1. thermal atomic layer deposition of Ru on Ru(0001) from Ru3(CO)12 and CH3CH2OH, with Ru3(CO)12 dosed first, doses: 10 Pa for 2 s then 100 Pa for 10 s, with 5 s purges: a mean-field microkinetic model on rev-vdW-DF2 (worse than guessing on published processes) (remark: this model missed its lab check; the model has no sink for the precursor's carbon, so any that stays limits growth; unlimited, CVD-like growth from an endless supply of gas, with solid C favoured; not yet steady) net per-cycle Ru growth at 200 °C 180 atoms/nm²
2. ligand redistribution NbI5(g) + Al(CH3)2Cl(g) → NbClI4(g) + Al(CH3)2I(g): collision-limit rate theory on r2SCAN-D4//ωB97X-D3(BJ) (remark: not checked against measurements; no saddle was found, and the real rate may be far lower; one step's saddle wasn't found in DFT) log10 of the upper-bound bimolecular rate constant in cm³/(molecule·s) at 100 °C (high-pressure limit) -9.8, log10 of the upper-bound bimolecular rate constant in cm³/(molecule·s) at 200 °C (high-pressure limit) -9.8, log10 of the upper-bound bimolecular rate constant in cm³/(molecule·s) at 300 °C (high-pressure limit) -9.7, log10 of the upper-bound bimolecular rate constant in cm³/(molecule·s) at 400 °C (high-pressure limit) -9.6
3. Hf0.5Zr0.5O2 in the polar orthorhombic Pca2_1 phase, on a (011) polar-phase template at +3% epitaxial strain, in its own energetically favored orientation, one Hf16Zr16O64 quasirandom configuration: r2SCAN+rVV10 V/N_cation 34.77 Å³, average biaxial film stress σf (compressive negative) 9.6 GPa
4. GaN(0001) with 75% of a monolayer of Cl, counted per top Ga atom, one impact of a neutral 25 eV Ar atom, perpendicular impact 0.1 Å from the topmost atom (Cl), trajectory 0.13 Å from Cl at +2.1 Å relative to the top and 0.40 Å from Ga at the top, substrate T = 0 K: r2SCAN molecular dynamics (remark: the total energy wasn't well conserved; one trajectory, not a mean) peak recoil kinetic energy of any single N atom in the slab 1.47 eV, peak recoil kinetic energy of any single Ga atom in the slab 14.90 eV, peak recoil kinetic energy of any single Cl atom in the slab 10.25 eV
5. monoclinic HfO2 (space group P21/c), Pd on Hf's site, charge +1, spin 1/2, about C1 symmetry, nucleus: O with 1 Pd at 2.01 Å and 2 Hf at 2.32 to 2.33 Å, with the most spin: HSE06 hybrid DFT p contribution to the site's PAW-sphere spin magnetisation 0.697 electrons
6. GaAs(110) surface carrying 17.7 adsorbed fluorine atoms per nm², with no adsorbates beforehand, A = 1.35 nm² per surface cell: rev-vdW-DF2//r2SCAN+rVV10 (remark: a rebuilt layer, which a real surface needn't reach; r2SCAN+rVV10 missed its lab check on level shifts) vacuum level shift relative to the unmodified surface, referenced to the electrostatic potential deep in the slab 1.42 eV
7. amorphous In-Ga-Zn oxide (In:Ga:Zn = 1:4:1), O vacancy holding two H (charge +2): r2SCAN meta-GGA (remark: not checked against measurements; a learned potential made the glass; without the cell's charged background, about 0.2 eV higher per unit of positive charge; with the core hole its sign may differ; some sites aren't minima in HSE06; some sites include a lasting rearrangement of the glass) site-averaged initial-state chemical shift of the O 1s binding energy (mean for O up to 4 Å from the defect, OH groups excluded, relative to their own defect-free values, 9 defect sites) 0.17 eV, O 1s core-level shift ΔEB in the initial-state approximation, averaged over O within 4 Å of the defect excluding hydroxyl groups and referenced to those atoms without the defect (lowest value among 9 sites) 0.07 eV, initial-state ΔEB(O 1s) (mean for non-hydroxyl O within 4 Å of the defect, referenced to the same atoms in the defect-free cell, highest of 9 sites) 0.26 eV
8. Ge (space group Fd-3m), ordered alloy with S on 1 of 16 Ge sites, neutral Ge15S cell of symmetry F-43m, in shear on (111) along [11-2], other stresses relaxed: r2SCAN meta-GGA volumetric strain at a shear strain of 1.4% 0.0 %, volumetric strain at a shear strain of 3.5% 0.1 %, volumetric strain at a shear strain of 7% -0.2 %, volumetric strain at a shear strain of 10.5% -0.5 %, volumetric strain at a shear strain of 14% -0.8 %, volumetric strain at a shear strain of 17.5% -1.2 %
9. the reactant complex of the gas-phase ligand exchange WCl5 + Al(C2H5)3 → W(C2H5)Cl4 + Al(C2H5)2Cl, doublet: ωB97X-D3(BJ) entropy with respect to the infinitely separated reactants (298 K, 1 bar) -189.9 J/(mol K), W···C separation in the additional bonding contact between the reactants 3.18 Å, MBO(W–C) for the additional bond between reactants 1 and 2 0.13, W···H separation in the additional bonding contact between the reactants 2.17 Å, MBO(W–H) for the additional bond between reactants 1 and 2 0.13, Hirshfeld partial charge summed over the first reactant's atoms 0.22 e
10. 2H-MoSe2 (space group P63/mmc) with V replacing 4.17% of the Mo atoms (6.7×10²⁰ cm⁻³), periodically doped bulk layered solid, neutral dopants, cell held at the pristine r2SCAN+rVV10 size and shape, no spin-orbit interaction: LAK on r2SCAN+rVV10 geometries (remark: the same calculation in HSE06 missed its lab check) optical effective mass of the undoped host at the same hole concentration in the rigid-band approximation 0.992 mₑ, unscreened ħω_p (undoped host, rigid bands, same hole concentration) 0.967 eV
11. hydrogenated amorphous SiC with 42 atomic percent hydrogen (simulated as Si40C44H60), reaction Si-CH3 + HBr → Si-Br + CH4 of one molecule with one Si-CH3 bond, for one 1.88 Å bond chosen for a low-energy transition state, attacked Si bonded to 4 C, leaving C bonded to 3 H and 1 Si at 106°, 108° and 120° to that bond: rev-vdW-DF2 on r2SCAN+rVV10 geometries (remark: barely checked against measurements; the glass is a bond-switching model; probably about 0.2 eV too low, to judge by coupled cluster on molecules) saddle-point energy (isolated molecule + pristine glass taken as zero) 1.28 eV, barrier height from the molecule's lowest-energy configuration adjacent to the bond 0.65 eV
12. amorphous indium-gallium oxide (1:5 In:Ga), O atom (of a hydroxyl; neighbours Ga at 2.00 Å (which has 5 O), In at 2.22 Å (6 O), In at 2.32 Å (5 O); H at 0.991 Å; 0.99 Å from the defect) at interstitial H (charge +1; as a hydroxyl; nearest metals Ga at 2.5 Å, Ga at 2.6 Å, In at 2.8 Å, Ga at 2.8 Å and In at 2.9 Å), spectrum broadened by 1 eV, photon energies calibrated using the experimental ZnO peak: LAK with a full core hole on r2SCAN geometries (remark: such values missed their lab check; a learned potential made the glass) O K-edge absorption onset at a cross section of 0.25 Mb 533.97 eV, centroid energy of the O K-edge absorption spectrum between 528 and 548 eV 539.57 eV, O K-edge XAS peak position (1st of 2 peaks) 537.2 eV, O K-edge absorption peak energy (2nd of 2 peaks) 539.1 eV
13. Co (space group Fm-3m), atomic H_ads on the (111) face, non-reconstructed (332) vicinal, 11.3 Å terraces separated by close-packed type-B steps with triangular microfacets, H occupying fcc step sites 7.3 Å apart along the step, each binding 2 Co on the step edge and 1 in the terrace: DFT (PBEsol) (remark: not checked against measurements) ΔE vs. lowest-energy terrace site -0.04 eV
14. Pb2ZrTiO6 (space group R3m), substitutional Ir impurity at the Pb site (Ir_Pb), site 3a, first coordination shell 9 × O, average site–O distance 2.77 Å: G₀W₀@r2SCAN + r2SCAN relaxation energies (remark: a lower state may be missing; spin-orbit coupling matters here, and is left out; less sure for a partly filled d or f shell; the host's gap is unsure; not converged with the cell's size; not checked against measurements) (−/0) level relative to the valence band maximum 1.85 eV
15. pristine W(110), N atom (in NH2; bonded to 2 H, and to 2 W of the surface; one of 2 alike) of the adsorbed product of the step N2H4 → NH2* + NH2* (N2H4 dissociates at its N-N bond), adsorption density 0.88 nm⁻²: r2SCAN ΔSCF on r2SCAN+rVV10 geometries (remark: its lab check passed, but had no case like this; the product may have lower forms) BE(N 1s) relative to the Fermi edge with single-line experimental calibration 398.26 eV
16. β-SiC, substitutional Au impurity at the Si site (Au_Si), μ_tot(q = -1) = 2 μB, μ_tot(q = -2) = 1 μB: DD-r2SCAN (remark: the spin is unsure; such values missed their lab check) spectral width of the emission at T = 0 K (h⁺ capture, initial q = -2) 0.30 eV